DFT results

compound	system	method	dTS(I-H), breaking bond [angstrom]	TS imaginary mode frequency with a frozen slab (absolute value) [cm⁻¹]	net QTAIM charge on the adsorbate in the transition state [e]	ZPE correction to Ea,fwd [eV]
reaction HI* → H* + I* on Ru(0001) precovered with 1.3 PhEt per nm²	1.59 nm² cell, PhEt: ethylbenzene	rev-vdW-DF2	1.80	538	-0.03	-0.03